reconstructed amorphous InGaZnO$_{4}$ with OH, plus 0.9 HCl per nm², recoil ejection of InCl from the surface, InCl recoiling as a unit along the outward normal, bound to the surface by 5 In–O bonds, its In initially 1.94 Å below the uppermost atom, 1.16 nm² supercell at 0 K by r2SCAN meta-GGA (remark: a learned potential made the glass) → mean length of its In-O bonds to the surface (before the kick) 2.22 Å, In-Cl bond length within the group (before the kick) 2.41 Å, total Bader charge of the group (before the kick) 1.23 e, Bader charge of the kicked In (before the kick) 1.89 e, mean Bader charge of the O bonded to it (before the kick) -1.29 e